Simulation summary

PBE+D3(BJ) gives PtS8SnZr2 (C2/m, No. 12) (remark: doubtful) an electron effective mass of 0.55 electron masses.
DFT (PBE) gives Ge2SnN4 (Cc) an electron effective mass of 0.13 electron masses.